Crystal & Case & Theory & Remark & Result \\
\hline
Cu(111) (clean surface) & reaction MoO2Cl2 → MoO2Cl* + Cl* at a full inhibitor layer of pyridine (bound by pyridine → C5H4N* + ½ H2; 4.7 per nm²), less one molecule per cell,, 1.48 nm² cell, gas at 10 Pa & transition-state theory on rev-vdW-DF2//r2SCAN+rVV10 & not checked against measurements; the inhibitors move aside, over an unknown barrier; the product can fall back, so it assumes a further step that takes 1 s; with estimated vibrations & log10 of the net rate per site in s⁻¹, ignoring competing reactions (250 °C) -0.9; log10 of the net rate per site in s⁻¹, ignoring competing reactions (400 °C) -3.5; log10 of the net rate per site in s⁻¹, ignoring competing reactions (550 °C) -5.2 \\
NH$_{2}$/NH-terminated amorphous Si$_{3}$N$_{4}$ (4.3 NH$_{2}$/nm², 4.3 NH/nm²) & reaction [C2H2N3]* + Hf(NMe2)4 → NMe2* + [C2H2N3]Hf(NMe2)3 (Hf(NMe2)4 = tetrakis(dimethylamido)hafnium) at a full inhibitor layer of 1,2,4-triazole (bound by triazole + NH2* → C2H2N3* + NH3; 3.4 per nm²), 1.16 nm² cell, gas at 10 Pa & transition-state theory on HSE06-D3(BJ)//r2SCAN+rVV10 & not checked against measurements; its edge-sharing tetrahedra may be unusually reactive; one patch of a glass that a learned potential made; the slab has a lower form; with estimated vibrations & log10 of the net rate per site in s⁻¹, ignoring competing reactions (150 °C) -16.2; log10 of the net rate per site in s⁻¹, ignoring competing reactions (250 °C) -14.4; log10 of the net rate per site in s⁻¹, ignoring competing reactions (350 °C) -13.1 \\
methyl-terminated amorphous SiO$_{2}$ with residual OH (2.8 Si-CH$_{3}$ and 1.4 OH per nm²), a model of SiOCH & reaction O-[C4H12NSi]* + HfCl4 → O-HfCl3* + [C4H12NSi]Cl at a full inhibitor layer of bis(dimethylamino)dimethylsilane (bound by SiMe2(NMe2)2 + H* → SiC4H12N* + C2H7N; 0.7 per nm²), 1.45 nm² cell, gas at 10 Pa & transition-state theory on rev-vdW-DF2//r2SCAN+rVV10 & not checked against measurements; one patch of a glass that a learned potential made; the slab may have a lower form; with estimated vibrations & log10 of the net rate per site in s⁻¹, ignoring competing reactions (150 °C) -16.9; log10 of the net rate per site in s⁻¹, ignoring competing reactions (250 °C) -13.7; log10 of the net rate per site in s⁻¹, ignoring competing reactions (350 °C) -11.5 \\
Ru(0001) (clean surface) & reaction Si(nPr)(OMe)3 → C6H15O3Si* + H* (by C-H scission; Si(nPr)(OMe)3 = trimethoxy(propyl)silane), 1.01 nm² cell, gas at 10 Pa & transition-state theory on r2SCAN+rVV10 & this method missed its lab check on sticking probabilities; assumes that the H is carried off; with estimated vibrations & log10 of the net rate per site in s⁻¹, ignoring competing reactions (150 °C) 4.3; log10 of the net rate per site in s⁻¹, ignoring competing reactions (250 °C) 4.3; log10 of the net rate per site in s⁻¹, ignoring competing reactions (350 °C) 4.2; log10 of the net rate per site in s⁻¹, ignoring competing reactions (450 °C) 4.1 \\